According to GGA-PBE, Ir substituting for Pd in PdTe2 [Pa-3] (1 in 8) has a cell parameter a of 6.668 angstrom, an average distance from the impurity site to the 6 nearest atoms of 2.686 angstrom and a relative variation of the volume per atom of -0.477 %.
According to r2SCAN meta-GGA, a neutral In vacancy (site 1 of 2) in In2AlGaS6 [R3] (30-atom cell, from the pure elements) (remark: doubtful: it includes the strain energy of another functional's geometry) has a ΔE_f of 4.12 eV.
At the DFT-LDA level, a GaAlN2(11-20) slab [#156] (film 9.5 angstroms in thickness) shows an E_vac − E_VBM of 6.12 eV.
According to rigid-ion Morse (force field), Ba2SrSn3O9 [#164] has a K_0 of 154 GPa.
At the GGA-PBE level, K4TaBiSb2O12 [#139] shows a ρ of 6.011 g/cm3, an average nearest-neighbor distance ⟨d_NN⟩ of 2.177 angstrom, a cell parameter a of 5.772 angstrom, a lattice constant c of 16.28 angstrom, an avg. distance from Ta to its 6 NNs of 1.994 angstrom and an avg. distance from Bi to its 6 NNs of 2.108 angstrom.
At the DFT-LDA level, LiNS3 [R-3c] shows an electronic DOS in a window of about ±0.4 eV centered on the Fermi energy of 0.200 states/eV per atom.
At the PBE+U level, a Zn2SeS(100) slab [#31] (film 7.8 angstroms in thickness) shows a computed energy gap of 2.70 eV.
According to GGA-PBEsol, the (010) surface of CoNiRu [Imm2] (8.8 Å film) has an average nearest-neighbor distance ⟨d_NN⟩ of 2.434 angstrom, a slab thickness between the outermost nuclei of 7.008 angstrom and a min. internuclear distance of 2.394 angstrom.